Pb2SnSe2Te (Immm, #71)
functional: DFT-PBE
average volume per atom: 31.0 Å3/atom